Calculated properties

* Rb5NpF9 (Cmc21, no. 36): r²SCAN+U saturation magnetisation μ_0M_s 0.12 T
* Mn2O3F (Imma): r²SCAN+U saturation magnetisation μ_0M_s 1.36 T
* CsPuMo2O8 (P-3m1, no. 164): DFT (r2SCAN) saturation magnetisation μ_0M_s 0.22 T
* CuZn2F8 (C2/m, no. 12): DFT (r2SCAN) saturation magnetisation μ_0M_s 0.095 T, spin polarization at E_F 100 %
* MnAlO4 (I41md, no. 109): r²SCAN+U saturation magnetisation μ_0M_s 0.43 T, spin polarization at E_F 99 %
* RbNiScCl6 (P312): r²SCAN+U+rVV10 saturation magnetisation μ_0M_s 0.092 T
* TiCuAl (Amm2, no. 38): DFT (r2SCAN) saturation magnetisation μ_0M_s 0.35 T, spin polarization at E_F 16 %
* ZrTi3Zn (Cmcm, no. 63): DFT (r2SCAN) saturation magnetisation μ_0M_s 0.10 T, spin polarization at E_F 22 %
* Zr3Co7Ni2 (R-3m, no. 166): DFT (r2SCAN) saturation magnetisation μ_0M_s 0.63 T, spin polarization at E_F -10 %
* MnZn3 (P63/mmc, no. 194): DFT (r2SCAN) saturation magnetisation μ_0M_s 0.74 T, spin polarization at E_F -31 %
* cerium carbodiimide (C2/m, no. 12): DFT (r2SCAN) saturation magnetisation μ_0M_s 0.15 T
* PuGeON (Pmmn, no. 59): DFT (r2SCAN) saturation magnetisation μ_0M_s 0.95 T, spin polarization at E_F 95 %
* Zn2CoTa2O8 (C2/c, no. 15): r²SCAN+U saturation magnetisation μ_0M_s 0.24 T
* VRh5Zn4 (P4/mmm, no. 123): DFT (r2SCAN) saturation magnetisation μ_0M_s 0.073 T, spin polarization at E_F 27 %
* PuICl (P3m1, no. 156): r²SCAN+rVV10 saturation magnetisation μ_0M_s 0.71 T, spin polarization at E_F 100 %
* Ag3RhBr2F6 (C2/m, no. 12): DFT (r2SCAN) saturation magnetisation μ_0M_s 0.092 T, spin polarization at E_F -37 %
* FeNiP (P4/nmm, no. 129): DFT (r2SCAN) saturation magnetisation μ_0M_s 0.40 T, spin polarization at E_F 32 %
* RbPdH2F8 (P-1, no. 2): DFT (r2SCAN) saturation magnetisation μ_0M_s 0.067 T
* CsTi(C2O4)2·5H2O (P21/m, no. 11): r²SCAN+U+rVV10 saturation magnetisation μ_0M_s 0.041 T
* Pu2Mo3Si4 (P21/c, no. 14): DFT (r2SCAN) saturation magnetisation μ_0M_s 0.73 T, spin polarization at E_F 47 %
* TiMoBi (Cmcm, no. 63): r²SCAN+rVV10 saturation magnetisation μ_0M_s 0.038 T, spin polarization at E_F 0.0 %
* C15H16ClCuN3O2 (P-1, no. 2): r²SCAN+rVV10 saturation magnetisation μ_0M_s 0.033 T
* TlV2Br6 (C2/m, no. 12): r²SCAN+U+rVV10 saturation magnetisation μ_0M_s 0.21 T, spin polarization at E_F 100 %
* Ca3La2Ag4 (P-3m1, no. 164): DFT (r2SCAN) saturation magnetisation μ_0M_s 0.045 T, spin polarization at E_F 9 %